{"formula": "InCaBr₃", "sg": "Cmcm, No. 63", "xc": "DFT-r2SCAN", "lattice constant a [Å]": 4.256, "lattice constant b [Å]": 14.14, "unit cell dimension c [Å]": 10.90, "crystallographic density Dx [g cm⁻³]": 3.993, "average distance from each atom to its closest neighbor [Å]": 2.955}
{"formula": "europium dicarbide", "sg": "I4/mmm, No. 139", "xc": "DFT-PBEsol", "lattice constant a [Å]": 3.809, "unit cell dimension c [Å]": 6.412, "crystallographic density Dx [g cm⁻³]": 6.282, "average distance from each atom to its closest neighbor [Å]": 1.708}